Simulation summary

With r²SCAN, we obtain for In2Ba6N (Fm-3m, cubic) an ε″ (interband, 0.5 eV) of 28, an ε″ (interband, 0.75 eV) of 12, an ε″ (interband, 1 eV) of 14, an ε″ (interband, 1.25 eV) of 14, an ε″ (interband, 1.5 eV) of 13 and an ε″ (interband, 2 eV) of 9.4.

With r²SCAN, we obtain for Al4PdIr3La2 (P-4m2, tetragonal) (remark: metallic, and in good metals electrons carry most of the heat) a K/μ of 4.03, a speed of longitudinal sound waves of 4.31 km/s, a S-wave velocity V_S of 1.86 km/s, a v_m of 2.10 km/s, a T_D of 234 K and a minimum lattice thermal conductivity κ_min of 0.63 W m⁻¹ K⁻¹.

Calculations on Ga4AuRuY2 (Amm2, orthorhombic) with r²SCAN yield a distance between nearest gallium atoms of 2.57 Å, a nearest-neighbour bond length d(Ru–Ga) of 2.60 Å, a nearest-neighbour bond length d(Au–Ga) of 2.66 Å, a nearest-neighbour bond length d(Y–Ru) of 2.93 Å and a nearest-neighbour bond length d(Y–Au) of 2.97 Å.

Calculations on Mg30CuSrO32 (P4/mmm, tetragonal) with r²SCAN yield an E above hull of 50 meV atom⁻¹, an E_coh of 5.17 eV/atom and a crystallographic density D_x of 3.77 g/cc.

Calculations on NiScB3 (Cmcm, orthorhombic) with r²SCAN yield a real part ε_1 of the complex permittivity for 633 nm light of 1.3 and an ε_2 at 633 nm of 21.

Calculations on MgRhPdSn (F-43m) with r²SCAN yield a real part ε_1 of the complex permittivity for 633 nm light of -1.7 and an ε_2 at 633 nm of 7.6.

Calculations on C8H16N2O6S (C2/c, monoclinic) with r²SCAN+rVV10 shifted to the HSE06 gap yield a refractive index at 589 nm in a direction 4° from the a axis of 1.54, a refractive index at 589 nm for light polarized along b of 1.83 and a refractive index at 589 nm nearly normal to the ab plane of 1.89.

With r²SCAN, we obtain for Ba2PtIn (Amm2) a ρλ along the worst axis of 60.8 ×10⁻¹⁶ Ω m².